At the DFT-PBEsol level, the (0001) surface of HfSn2 in P6222 (5.1 Å film) shows a γ$_{surf}$ of 1.24 J m⁻².